Compound	System	Functional	Remark	Total-energy change for uptake of that oxygen atom by the electrode [eV]
short-circuited WSi2/o-HfO2/WSi2 heterostructure (polar Pca2_1 phase, Si-terminated electrodes, all layers (001)-oriented)	8 cation planes thick, tetragonal WSi2 strained to fit the film, abrupt single-domain model, polarization counted from cubic fluorite, polarized from bottom to top, with one O moved from the film's outermost layer into the electrode at the bottom interface, one per 52 Å², neutral cell	RPBE on r²SCAN+rVV10 geometries	the same calculation in r2SCAN+rVV10 missed its lab check	3.74